HSE run on Co3Ni2Si5 (P4/mmm, No. 123), (110) surface, 7.9 Å slab finished: density of states N(E) averaged over approximately EF ± 0.2 eV = 0.305 states/eV per atom
HSE run on BaScAs (P4/nmm) finished: density of states N(E) averaged over approximately EF ± 0.2 eV = 0.477 states/eV per atom
r²SCAN run on Au (R-3m, No. 166), (0001) surface, 21.4 Å slab finished: density of states N(E) averaged over approximately EF ± 0.2 eV = 0.290 states/eV per atom
HISS run on ThN, (001) film, about 13 Å thick, with Ti for the outermost Th finished: density of states N(E) averaged over approximately EF ± 0.2 eV = 0.568 states/eV per atom
r²SCAN run on CaFeO2Cl (C2/m, No. 12), (100) surface, 4.7 Å slab (remark: not the ground state) finished: density of states N(E) averaged over approximately EF ± 0.2 eV = 0.196 states/eV per atom, spin polarisation in the vicinity of the Fermi level = -31.57 %, maximum local spin moment = 3.166 Bohr magnetons
r²SCAN run on TaPtZn2 (P4mm, No. 99) finished: density of states N(E) averaged over approximately EF ± 0.2 eV = 0.281 states/eV per atom, ⟨vF⟩ = 6.122 10⁵ m/s
DFT-LDA run on HfSbTe4 (C2/m, No. 12), two-dimensional structure, number of layers: 2 finished: density of states N(E) averaged over approximately EF ± 0.2 eV = 0.419 states/eV per atom
r²SCAN run on BaCuGe3, (100) film, about 9 Å thick (on the ordered crystal's own axes) (remark: doubtful) finished: density of states N(E) averaged over approximately EF ± 0.2 eV = 0.288 states/eV per atom
HSE run on Ru2RhAl3 (P-3m1, No. 164), (10-10) surface, 18.2 Å slab finished: density of states N(E) averaged over approximately EF ± 0.2 eV = 0.280 states/eV per atom
vdW-DF-C09 run on LaIrAl3 (I4mm, No. 107), (100) surface, 6.4 Å slab finished: density of states N(E) averaged over approximately EF ± 0.2 eV = 0.701 states/eV per atom
vdW-DF3-opt2 run on Sc2Ru3Al (Cmmm, No. 65) finished: density of states N(E) averaged over approximately EF ± 0.2 eV = 0.840 states/eV per atom
r²SCAN run on La2Au2Ga (P4/mbm, No. 127) finished: density of states N(E) averaged over approximately EF ± 0.2 eV = 0.696 states/eV per atom
DFT-LDA run on TiW2 (I4/mmm, No. 139), (101) surface, 11.9 Å slab finished: density of states N(E) averaged over approximately EF ± 0.2 eV = 0.921 states/eV per atom
r²SCAN run on NiAl2 (Immm), (100) surface, 4.7 Å film finished: density of states N(E) averaged over approximately EF ± 0.2 eV = 0.365 states/eV per atom
optB88-vdW run on ScRuPtSn (I-4m2, No. 119), (100) surface, 10.7 Å slab finished: density of states N(E) averaged over approximately EF ± 0.2 eV = 0.521 states/eV per atom
r²SCAN+SOC run on Ag8Cu (R-3), (0001) surface, 6.9 Å film (remark: doubtful) finished: density of states N(E) averaged over approximately EF ± 0.2 eV = 0.259 states/eV per atom
optPBE-vdW run on NpIrSn (P-62m, No. 189), (10-10) surface, 6.3 Å slab finished: density of states N(E) averaged over approximately EF ± 0.2 eV = 1.840 states/eV per atom, spin polarisation in the vicinity of the Fermi level = 62.75 %, maximum local spin moment = 3.785 Bohr magnetons
optB86b-vdW run on BaIrNiCu (R3m) finished: density of states N(E) averaged over approximately EF ± 0.2 eV = 0.676 states/eV per atom, ⟨vF⟩ = 2.495 10⁵ m/s
HSE run on BaLaAu4, (11-20)-oriented film, ~7 Å thick, indexed on the ordered crystal's axes, outermost Au replaced by Ag (remark: doubtful) finished: density of states N(E) averaged over approximately EF ± 0.2 eV = 0.455 states/eV per atom
GGA-PBEsol run on LaNiSnSi (Cmcm, No. 63), (001) surface, 6.5 Å slab finished: density of states N(E) averaged over approximately EF ± 0.2 eV = 0.887 states/eV per atom
GGA-PBEsol run on Hf2Ti4In3 (C2/m, No. 12) finished: density of states N(E) averaged over approximately EF ± 0.2 eV = 0.972 states/eV per atom, Hill-averaged shear modulus GH = 54.76 GPa, Hill Young's modulus EH = 141.2 GPa, polycrystalline Poisson's ratio ν (Hill average) = 0.289, vL (polycrystal) = 4.631 km s⁻¹, shear sound speed (polycrystalline) = 2.521 km s⁻¹
BEEF-vdW run on La2O (P4/mmm, No. 123), (110) surface, 7.7 Å slab (remark: doubtful) finished: density of states N(E) averaged over approximately EF ± 0.2 eV = 0.980 states/eV per atom
GGA-PBEsol run on Sc4ZrRh (C2/m, No. 12), (110) surface, 12.6 Å slab finished: density of states N(E) averaged over approximately EF ± 0.2 eV = 1.127 states/eV per atom
GGA-PBEsol run on Ni2AgIn2 (P-3m1, No. 164) finished: density of states N(E) averaged over approximately EF ± 0.2 eV = 0.530 states/eV per atom, Hill-averaged shear modulus GH = 36.99 GPa, Hill Young's modulus EH = 100.2 GPa, C11 = 164.3 GPa, C12 = 107.2 GPa, C13 = 68.22 GPa